Q: What does PET-OMat-S (machine-learned potential) give for the (100) tetragonal CaAgCuSi2 surface (I-4m2) (thickness t = 6.2 Å)?
A: The E_surf is 1.0 J m-2.

Q: What does r2SCAN give for oxygen-site bromine (Br_O) (next to 2 Al and 1 V) in orthorhombic AlVO4 (Pnc2) (sublattice concentration 1/16) (remark: doubtful: differences from other cells or methods may come from unequal k-meshes, smearings or other settings)?
A: The maximum local spin moment is 0.765 μ_B.

Task: estimate the mBEEF result for tetragonal Cs4Sn3PbBr12 (I4/m) (remark: doubtful: it includes the strain energy of another functional's geometry).
Answer: heat of formation -1.5 eV per atom

Task: estimate the optPBE-vdW result for the (11-20) surface of KBrF6 (R-3m) (11.5 Å film).
Answer: calculated bandgap 3.9 eV

Q: What does PET-OMAD-S (machine-learned potential) give for monoclinic InAlTe3 (P21/c)?
A: The bulk modulus B is 22 GPa.

Task: estimate the r2SCAN result for the (001) tetragonal Ca4Mg surface (P-421c) (thickness t = 11.5 Å) (remark: doubtful: the k-mesh, or the interpolation on it, may be too coarse).
Answer: work function φ 2.8 eV

Task: estimate the r²SCAN+SOC result for the (100) tetragonal SrCu2As2 surface (P4/nmm) (thickness t = 4.2 Å).
Answer: mean density of states in a window of roughly ±0.2 eV centred on EF 0.400 states/eV per atom

Task: estimate the PET-MAD-S 1.6 (machine-learned potential) result for BaLa2Se3 (P-3m1).
Answer: mean atomic volume 31 Å3/atom